Computed values

hexagonal La2O3 (P-3m1), Bi on La's site, net spin 0 μB at charge 0 and 1 μB at charge -1, in a metastable form at charge 0 by DD-r²SCAN (remark: one charge is never the lowest (negative U); the host also self-traps holes; such values missed their lab check) => emission width at 0 K (hole capture at charge -1) 0.46 eV
α-quartz SiO2 (P3221), Ge on Si's site next to Hf on Si's site, charge -1, spin 1/2, about C1 symmetry by HSE06 (remark: a lower, rearranged state exists) => net spin on all the Ge atoms 0.54 electrons, net spin on all the Hf atoms 0.00 electrons, net spin on all the O atoms 0.44 electrons, net spin on all the Si atoms 0.02 electrons
third transition state in the aqueous oxidation of the Si-Ge bond of SiF3-Ge(GeH3)3 (a cluster model of SiGe) by peracetic acid, 3 further explicit waters, etchant at 1 mol/L, multistep oxidation; at this point: Ge-O forms, Si-Ge breaks and O-O breaks by B3LYP-D4/C-PCM => Si-Ge distance (bond to the leaving group) 2.472 Å, magnitude of the imaginary frequency 450 cm-1
tetragonal ordered In₀.₅Al₀.₅P (P4̄m2), carbon in an interstitial position by G0W0 from r²SCAN + r²SCAN relaxation energies (remark: a lower state may be missing; a charge may not be stable; not converged with the cell's size; not checked against measurements) => transition level above valence band (+2/+1) 0.31 eV
gaseous W(C2Me2)(CO)5, name: (2-butyne)pentacarbonyltungsten by G0W0@ωB97X-D3(BJ)//ωB97X-D3(BJ) (remark: not checked against measurements) => binding energy of occupied level 13 (counted from the highest, with levels of like energy grouped) 16.5 eV, binding energy of occupied level 14 (counted from the highest, with levels of like energy grouped) 16.6 eV, binding energy of occupied level 15 (counted from the highest, with levels of like energy grouped) 18.2 eV, binding energy of occupied level 16 (counted from the highest, with levels of like energy grouped) 18.6 eV, binding energy of occupied level 17 (counted from the highest, with levels of like energy grouped) 19.1 eV, binding energy of occupied level 18 (counted from the highest, with levels of like energy grouped) 22.2 eV
product-side complex of the gas-phase protolysis Hf(N(CH₃)₂)4 + CH₃OH = Hf(N(CH₃)₂)3(CH₃O) + HN(CH₃)₂, singlet by ωB97M-V//ωB97X-D3(BJ) (remark: not checked against measurements) => enthalpy at 298 K relative to the separated reactants -141.4 kJ/mol
amorphous Ga-Zn-O with Ga:Zn = 2:1, Ga atom (bonded to 4 O at 1.82 to 1.86 Å), defect-free, quenched sample 6 by r²SCAN (remark: such values missed their lab check; a learned potential made the glass; the sign means little, as η is near 1) => quadrupole coupling C_Q of ⁷¹Ga 12.7 MHz, field-gradient asymmetry η 0.95
N replacing Si near the interface of SiO₂ on Si(001), 8.9 Å into the Si from interface 1, at a site bonded to 4 Si by TASK (remark: one site in one model; shallow levels aren't counted) => stable charge with the Fermi level at the VBM of Si 1 e, stable charge with the Fermi level at the CBM of Si -1 e
B substituting for Si at the coincidence interface of tetragonal MoSi₂(110) with N-terminated WC-type TaN(0001), one solute atom per 0.71 nm², matched at 4:9 surface cells, rotated by 0.1°, TaN strained by 2.8% and 2.5% by PBEsol (remark: not checked against measurements; an idealized interface, with no sites tried inside the TaN) => segregation energy from a substitutional site in bulk MoSi2 (negative if bound) (most stable site) -0.87 eV
reaction Al(CH3CH(CH2)CH3)2(iPr-amd)* → Al(CH3CH(CH2)CH3)(iPr-amd)* + CH3CH(CH2)CH3* on Al-terminated NiAl(100), iPr-amd: N,N'-diisopropylacetamidinate by optB88-vdW//rev-vdW-DF2 (remark: the same calculation in rev-vdW-DF2 missed its lab check) => activation barrier from the adsorbed reactant 0.57 eV, energy of the transition state relative to the gas-phase reactant -1.66 eV
AlEt3 adsorbed on bare bixbyite In2O3(111), coverage 0.56 per nm², intact by ωB97M-V//r²SCAN+rVV10 (remark: not checked against measurements; counts from the monomer, though the vapour can be largely dimers; at best metastable, as a reacted form is lower in r2SCAN+rVV10) => adsorption energy (negative if bound) -2.64 eV
monoclinic zirconium(IV) oxide (P2₁/c), pair made of hafnium at the zirconium position and silicon at the zirconium position, charge 0, C1 symmetry by PBEsol at r²SCAN's lattice (remark: the structure may be metastable in r2SCAN) => mean distance from Si to 3 O neighbours (for the defect's Si) 1.670 Å
GaN (gallium mononitride), pair made of iron at the gallium position and sulfur at the nitrogen position, charge +1, spin 5/2, about C3v symmetry by HSE06 => net spin on all the Fe atoms 4.07 electrons, net spin on all the Ga atoms 0.11 electrons, net spin on all the N atoms 0.70 electrons, net spin on all the S atoms 0.12 electrons
the aqueous equilibrium [Mg(H3SiO4)(H2O)5]⁺ ⇌ [Mg(H3SiO4)(OH)(H2O)4] + H⁺, ligand, in any protonation state: silicate by ωB97M-V/SMD//B3LYP-D4 with no outer waters and a literature proton hydration energy (remark: this method missed its lab check; the method's mean absolute error on like measurements is 4.1 log units) => pKa at 25 °C 11.4, standard Gibbs energy of reaction at 25 °C 65.2 kJ/mol
clean GaAs(001)-c(4×4)β, strained by −3.0% in its plane, neutral C atom on As's site, 1.20 nm² cell by r²SCAN+rVV10 (remark: this method missed its lab check) => segregation energy from the eighth atomic layer to the top atomic layer (negative if favourable) 0.63 eV, segregation energy from the eighth atomic layer to the second atomic layer (a fourfold site next to two anions) (negative if favourable) 0.22 eV, segregation energy from the eighth atomic layer to the second atomic layer (a threefold site next to one anion) (negative if favourable) 0.35 eV, segregation energy from the eighth atomic layer to the fourth atomic layer (negative if favourable) -0.41 eV, segregation energy from the eighth atomic layer to the sixth atomic layer (negative if favourable) 0.03 eV
cubic V (vanadium metal) (Im3̄m), boron in an interstitial position, most stable site, B next to 6 V, B taken from B2H6 with release of H2 by r²SCAN+rVV10 on rescaled r²SCAN geometries (remark: the same calculation in r2SCAN missed its lab check on heats of solution; run without spin, though r2SCAN would give the crystal moments) => solution energy (without zero-point energy) 0.09 eV, solution energy (with zero-point energy from r2SCAN) -0.24 eV